Calculated properties

r2SCAN+rVV10 run on Cs2CaCl4 in Pbam finished: E_f = -2.54 eV/atom
hybrid DFT (HSE06) run on RbPd2AuS4 in Cmmm finished: calculated lowest direct bandgap = 1.80 eV